Calculated properties

Formula & Symmetry & System & experiment & Theory & Theoretical direct gap E$_g$,dir [eV] \\
\hline
cubic perovskite CaSnO$_3$ & Pm$\bar{3}$m & - & - & GW (G0W0 from PBE) & 5.007 \\
Li$_2$TaNbO$_6$ & R3 & +3.6% biaxial strain in the (0001) plane, other dimensions held & - & HSE06@PBE & 5.351 \\
wurtzite MgTe & - & at 3 GPa & MgTe (β, wurtzite, P63mc) at ambient pressure: band gap 3.49 eV (direct) & HSE06@PBE & 3.650 \\
Cu2ZnSnS4 & I-4 & +1% uniaxial strain along [001] & - & AM05 & 0.224 \\